Calculations on In5Al3P4Sb4 (R3m, #160) with PET-OMat-S (machine-learned potential) (remark: without LO-TO splitting) yield a maximum zone-center phonon frequency (no LO-TO splitting) of 423 1/cm.

With optPBE-vdW, we obtain for K2PtAs2 (Cmcm, #63) (remark: without LO-TO splitting) a maximum zone-center phonon frequency (no LO-TO splitting) of 266 1/cm.

With r2SCAN, we obtain for BaPb3Se4 (Cmmm, #65) (remark: without LO-TO splitting) a maximum zone-center phonon frequency (no LO-TO splitting) of 153 1/cm.

With PBEsol, we obtain for BSiPN4 (R3, #146) (+4.5% (10-10) biaxial strain) (remark: without LO-TO splitting) a maximum zone-center phonon frequency (no LO-TO splitting) of 1195 1/cm.

With PBEsol, we obtain for Ba2TiOS3 (Immm) (on the lattice of Ba2HfOS3) (remark: doubtful: two programs disagree under PBEsol; without LO-TO splitting) a maximum zone-center phonon frequency (no LO-TO splitting) of 346 1/cm.

Calculations on Ba3FeBi2O9 (P-3m1, #164) (at 3 gigapascals) with PET-OMat-S (machine-learned potential) (remark: without LO-TO splitting) yield a maximum zone-center phonon frequency (no LO-TO splitting) of 628 1/cm.

With PET-OMat-S (machine-learned potential), we obtain for Y2Sc2GaN5 (Immm, #71) (remark: without LO-TO splitting) a maximum zone-center phonon frequency (no LO-TO splitting) of 626 1/cm.

Calculations on Mg3HgSe4 (P-43m, #215) with PBEsol+D3(BJ) (remark: without LO-TO splitting) yield a maximum zone-center phonon frequency (no LO-TO splitting) of 318 1/cm.

With PBEsol, we obtain for LaZnSi (P-6m2, #187) (+3% (0001) biaxial strain, out-of-plane dimension fixed) (remark: without LO-TO splitting) a maximum zone-center phonon frequency (no LO-TO splitting) of 282 1/cm.

Calculations on anti-CdI2-type ditantalum carbide (shear strain of +1.2% between the [11-20] and [1-100] directions) with MACE-MPA-0 (machine-learned potential) (remark: without LO-TO splitting) yield a maximum zone-center phonon frequency (no LO-TO splitting) of 579 1/cm.

With PBEsol+D3(BJ)-ATM, we obtain for Cu2ZnBr4 (P-42m, #111) (remark: without LO-TO splitting) a maximum zone-center phonon frequency (no LO-TO splitting) of 218 1/cm.

With PBEsol, we obtain for ScTiRu (P-62m, #189) (remark: without LO-TO splitting) a maximum zone-center phonon frequency (no LO-TO splitting) of 293 1/cm.

With r2SCAN, we obtain for Cs2PbMnBr6 (P-3m1, #164) (remark: without LO-TO splitting) a maximum zone-center phonon frequency (no LO-TO splitting) of 179 1/cm.

With PBEsol, we obtain for BaBi2ZrO6 (R-3, #148) (at 4.5 gigapascals) (remark: without LO-TO splitting) a maximum zone-center phonon frequency (no LO-TO splitting) of 659 1/cm.

With SevenNet-l3i5 (machine-learned potential), we obtain for Hg5SSeTe3 (R3m, #160) (remark: without LO-TO splitting) a maximum zone-center phonon frequency (no LO-TO splitting) of 221 1/cm.

Calculations on BeHg4S4Se (R3m, #160) with MACE-MPA-0 (machine-learned potential) (remark: without LO-TO splitting) yield a maximum zone-center phonon frequency (no LO-TO splitting) of 542 1/cm.

With PBEsol, we obtain for SrMgZn2F8 (Cmmm, #65) (remark: without LO-TO splitting) a maximum zone-center phonon frequency (no LO-TO splitting) of 495 1/cm.

With HSE06, we obtain for Mn2B (dimanganese boride) (I4/mcm, #140) (at 8 gigapascals) (remark: without LO-TO splitting) a maximum zone-center phonon frequency (no LO-TO splitting) of 658 1/cm.

With PET-OMat-S (machine-learned potential), we obtain for Ba4Pd4Te3Se (Imm2, #44) (+1% (010) biaxial strain) (remark: without LO-TO splitting) a maximum zone-center phonon frequency (no LO-TO splitting) of 141 1/cm.

With HSE06, we obtain for Hf8CN (Fm-3m) (on the lattice of Ti8CN) (remark: without LO-TO splitting) a maximum zone-center phonon frequency (no LO-TO splitting) of 779 1/cm.

Calculations on ZrCr2SiC4 (P3m1, #156) (lattice fixed to that of TiCr2SiC4) with PBEsol (remark: without LO-TO splitting) yield a maximum zone-center phonon frequency (no LO-TO splitting) of 763 1/cm.

With r2SCAN, we obtain for VFePtPd (I-4m2, #119) (remark: doubtful; without LO-TO splitting) a maximum zone-center phonon frequency (no LO-TO splitting) of 201 1/cm.

With PBEsol, we obtain for Ga3Al2Bi3Sb2 (C2, #5) (remark: without LO-TO splitting) a maximum zone-center phonon frequency (no LO-TO splitting) of 292 1/cm.

With PET-OMat-S (machine-learned potential), we obtain for Pb5C4Ge (I-4m2) (-0.5% biaxial strain in the (001) plane) (remark: without LO-TO splitting) a maximum zone-center phonon frequency (no LO-TO splitting) of 494 1/cm.